* Sn2IF3 (C222_1, no. 20): r²SCAN avg. Bader charge (Sn) 1.50 e, avg. Bader charge (I) -0.63 e, avg. Bader charge (F) -0.79 e
* Au8Zn3Al2 (Cmmm): r²SCAN avg. Bader charge (Au) -0.73 e, avg. Bader charge (Zn) 0.62 e, avg. Bader charge (Al) 1.97 e
* Cr12Al17 (I-43m, no. 217): r²SCAN avg. Bader charge (Cr) -0.50 e, avg. Bader charge (Al) 0.35 e
* Sr3NiSn3 (C2/m, no. 12): r²SCAN avg. Bader charge (Sr) 1.33 e, avg. Bader charge (Ni) -0.68 e, avg. Bader charge (Sn) -1.10 e
* MgPd9Te2 (P4/mmm): r²SCAN avg. Bader charge (Mg) 1.61 e, avg. Bader charge (Pd) -0.26 e, avg. Bader charge (Te) 0.38 e
* C26H20N2O8 (P-1, no. 2): r2SCAN+rVV10 avg. Bader charge (C) 0.33 e, avg. Bader charge (H) 0.20 e, avg. Bader charge (O) -1.24 e, avg. Bader charge (N) -1.34 e
* Sr2CaZn2Ge2 (R-3m, no. 166): r2SCAN+rVV10 avg. Bader charge (Sr) 1.10 e, avg. Bader charge (Ca) 1.41 e, avg. Bader charge (Zn) -0.23 e, avg. Bader charge (Ge) -1.31 e
* V4W4Mo3 (C2/m, no. 12): r²SCAN avg. Bader charge (V) 0.69 e, avg. Bader charge (W) -0.48 e, avg. Bader charge (Mo) -0.28 e